* glassy WAlN (atomic ratio W:Al:N = 74:5:21): r²SCAN (remark: a learned potential made the glass; this method failed its lab check) total thermal conductivity (100 K) 1.72 W/(m K), total thermal conductivity (150 K) 2.43 W/(m K), total thermal conductivity (200 K) 3.12 W/(m K), total thermal conductivity (250 K) 3.79 W/(m K), total thermal conductivity (400 K) 5.85 W/(m K), total thermal conductivity (500 K) 7.26 W/(m K)
* glassy NiWSiN (atomic ratio Ni:W:Si:N = 60:9:9:22): r²SCAN (remark: a learned potential made the glass; this method failed its lab check) total thermal conductivity (100 K) 1.76 W/(m K), total thermal conductivity (150 K) 2.50 W/(m K), total thermal conductivity (200 K) 3.20 W/(m K), total thermal conductivity (250 K) 3.88 W/(m K), total thermal conductivity (400 K) 5.88 W/(m K), total thermal conductivity (500 K) 7.20 W/(m K)
* glassy WBN (atomic ratio W:B:N = 56:10:34): r²SCAN (remark: a learned potential made the glass; this method failed its lab check) total thermal conductivity (600 K) 6.71 W/(m K)
* melt-quenched amorphous WNbB (atomic ratio W:Nb:B = 50:12:38): r²SCAN (remark: a learned potential made the glass; this method failed its lab check) total thermal conductivity (600 K) 9.23 W/(m K)
* melt-quenched amorphous ZrWBP (atomic ratio Zr:W:B:P = 69:19:7:5): r²SCAN (remark: a learned potential made the glass; this method failed its lab check) total thermal conductivity (600 K) 9.63 W/(m K)
* melt-quenched amorphous WAlTa (atomic ratio W:Al:Ta = 75:18:7): r²SCAN (remark: a learned potential made the glass; some cells are partly ordered; this method failed its lab check) total thermal conductivity (100 K) 1.87 W/(m K), total thermal conductivity (150 K) 2.66 W/(m K), total thermal conductivity (200 K) 3.42 W/(m K), total thermal conductivity (250 K) 4.18 W/(m K), total thermal conductivity (400 K) 6.44 W/(m K), total thermal conductivity (500 K) 7.97 W/(m K)
* melt-quenched amorphous WHfNi (atomic ratio W:Hf:Ni = 51:39:10): r²SCAN (remark: a learned potential made the glass; some cells are partly ordered; this method failed its lab check) total thermal conductivity (600 K) 9.73 W/(m K)
* amorphous Mo54B40P6: r²SCAN (remark: a learned potential made the glass; this method failed its lab check) total thermal conductivity (600 K) 10.4 W/(m K)
* melt-quenched amorphous ZrY (atomic ratio Zr:Y = 67:33): r²SCAN (remark: a learned potential made the glass; some cells are partly ordered; this method failed its lab check) total thermal conductivity (600 K) 8.58 W/(m K)
* amorphous Zr56B25Ir14Si5: r²SCAN (remark: a learned potential made the glass; this method failed its lab check) total thermal conductivity (100 K) 1.55 W/(m K), total thermal conductivity (150 K) 2.18 W/(m K), total thermal conductivity (200 K) 2.78 W/(m K), total thermal conductivity (250 K) 3.37 W/(m K), total thermal conductivity (400 K) 5.16 W/(m K), total thermal conductivity (500 K) 6.38 W/(m K)
* amorphous Ta62Cu38: r²SCAN (remark: a learned potential made the glass; some cells are partly ordered; this method failed its lab check) total thermal conductivity (600 K) 10.1 W/(m K)
* glassy MoZnN (atomic ratio Mo:Zn:N = 57:19:24): r²SCAN (remark: a learned potential made the glass; this method failed its lab check) total thermal conductivity (600 K) 8.34 W/(m K)
* amorphous Zr76Cu24: r²SCAN (remark: a learned potential made the glass; this method failed its lab check) total thermal conductivity (100 K) 2.08 W/(m K), total thermal conductivity (150 K) 2.93 W/(m K), total thermal conductivity (200 K) 3.75 W/(m K), total thermal conductivity (250 K) 4.56 W/(m K), total thermal conductivity (400 K) 6.99 W/(m K), total thermal conductivity (500 K) 8.63 W/(m K)
* melt-quenched amorphous ZrNiCuSi (atomic ratio Zr:Ni:Cu:Si = 54:21:17:8): r²SCAN (remark: a learned potential made the glass; this method failed its lab check) total thermal conductivity (100 K) 1.80 W/(m K), total thermal conductivity (150 K) 2.52 W/(m K), total thermal conductivity (200 K) 3.20 W/(m K), total thermal conductivity (250 K) 3.88 W/(m K), total thermal conductivity (400 K) 5.88 W/(m K), total thermal conductivity (500 K) 7.22 W/(m K)
* glassy WTaSiB (atomic ratio W:Ta:Si:B = 50:5:8:37): r²SCAN (remark: a learned potential made the glass; this method failed its lab check) total thermal conductivity (600 K) 8.78 W/(m K)
* glassy W5IrB4: r²SCAN (remark: a learned potential made the glass; this method failed its lab check) total thermal conductivity (100 K) 1.74 W/(m K), total thermal conductivity (150 K) 2.47 W/(m K), total thermal conductivity (200 K) 3.17 W/(m K), total thermal conductivity (250 K) 3.87 W/(m K), total thermal conductivity (400 K) 6.02 W/(m K), total thermal conductivity (500 K) 7.48 W/(m K)
* melt-quenched amorphous NiNbMo (atomic ratio Ni:Nb:Mo = 60:31:9): r²SCAN (remark: a learned potential made the glass; this method failed its lab check) total thermal conductivity (100 K) 2.29 W/(m K), total thermal conductivity (150 K) 3.27 W/(m K), total thermal conductivity (200 K) 4.19 W/(m K), total thermal conductivity (250 K) 5.09 W/(m K), total thermal conductivity (400 K) 7.77 W/(m K), total thermal conductivity (500 K) 9.56 W/(m K)
* amorphous Zr78Ni22: r²SCAN (remark: a learned potential made the glass; this method failed its lab check) total thermal conductivity (100 K) 2.07 W/(m K), total thermal conductivity (150 K) 2.91 W/(m K), total thermal conductivity (200 K) 3.71 W/(m K), total thermal conductivity (250 K) 4.49 W/(m K), total thermal conductivity (400 K) 6.89 W/(m K), total thermal conductivity (500 K) 8.54 W/(m K)
* melt-quenched amorphous MoTiAlNb (atomic ratio Mo:Ti:Al:Nb = 58:16:14:12): r²SCAN (remark: a learned potential made the glass; some cells are partly ordered; this method failed its lab check) total thermal conductivity (600 K) 12.0 W/(m K)
* melt-quenched amorphous ZrCuAl (atomic ratio Zr:Cu:Al = 54:28:18): r²SCAN (remark: a learned potential made the glass; this method failed its lab check) total thermal conductivity (100 K) 1.82 W/(m K), total thermal conductivity (150 K) 2.56 W/(m K), total thermal conductivity (200 K) 3.27 W/(m K), total thermal conductivity (250 K) 3.97 W/(m K), total thermal conductivity (400 K) 6.07 W/(m K), total thermal conductivity (500 K) 7.47 W/(m K)
* melt-quenched amorphous NiTaSi (atomic ratio Ni:Ta:Si = 61:6:33): r²SCAN (remark: a learned potential made the glass; some cells are partly ordered; this method failed its lab check) total thermal conductivity (600 K) 8.68 W/(m K)
* melt-quenched amorphous TaNiSiB (atomic ratio Ta:Ni:Si:B = 62:7:23:8): r²SCAN (remark: a learned potential made the glass; this method failed its lab check) total thermal conductivity (100 K) 1.57 W/(m K), total thermal conductivity (150 K) 2.23 W/(m K), total thermal conductivity (200 K) 2.88 W/(m K), total thermal conductivity (250 K) 3.52 W/(m K), total thermal conductivity (400 K) 5.48 W/(m K), total thermal conductivity (500 K) 6.79 W/(m K)
* glassy TaN (atomic ratio Ta:N = 65:35): r²SCAN (remark: a learned potential made the glass; some cells are partly ordered; this method failed its lab check) total thermal conductivity (600 K) 6.79 W/(m K)
* melt-quenched amorphous WZrAl (atomic ratio W:Zr:Al = 48:38:14): r²SCAN (remark: a learned potential made the glass; this method failed its lab check) total thermal conductivity (100 K) 1.91 W/(m K), total thermal conductivity (150 K) 2.73 W/(m K), total thermal conductivity (200 K) 3.52 W/(m K), total thermal conductivity (250 K) 4.31 W/(m K), total thermal conductivity (400 K) 6.70 W/(m K), total thermal conductivity (500 K) 8.30 W/(m K)
* amorphous Cu72Nb28: r²SCAN (remark: a learned potential made the glass; the alloy has partly unmixed; this method failed its lab check) total thermal conductivity (600 K) 12.6 W/(m K)
* amorphous Ni₆₁Pt₂₂B₁₇ alloy: r²SCAN (remark: a learned potential made the glass; this method failed its lab check) total thermal conductivity (600 K) 18.0 W/(m K)
* amorphous Zr75Ti18Si7: r²SCAN (remark: a learned potential made the glass; some cells are partly ordered; this method failed its lab check) total thermal conductivity (600 K) 9.95 W/(m K)
* melt-quenched amorphous WTaB (atomic ratio W:Ta:B = 55:5:40): r²SCAN (remark: a learned potential made the glass; this method failed its lab check) total thermal conductivity (600 K) 9.18 W/(m K)
* melt-quenched amorphous ZrCuP (atomic ratio Zr:Cu:P = 68:14:18): r²SCAN (remark: a learned potential made the glass; this method failed its lab check) total thermal conductivity (600 K) 8.71 W/(m K)
* amorphous Mg70Zn30: r²SCAN (remark: a learned potential made the glass; some cells are partly ordered; this method failed its lab check) total thermal conductivity (600 K) 32.6 W/(m K)
* amorphous Ta52Mo38Ni10: r²SCAN (remark: a learned potential made the glass; some cells are partly ordered; this method failed its lab check) total thermal conductivity (600 K) 12.0 W/(m K)
* melt-quenched amorphous MoNi (atomic ratio Mo:Ni = 72:28): r²SCAN (remark: a learned potential made the glass; this method failed its lab check) total thermal conductivity (100 K) 2.93 W/(m K), total thermal conductivity (150 K) 4.20 W/(m K), total thermal conductivity (200 K) 5.38 W/(m K), total thermal conductivity (250 K) 6.53 W/(m K), total thermal conductivity (400 K) 9.89 W/(m K), total thermal conductivity (500 K) 12.1 W/(m K)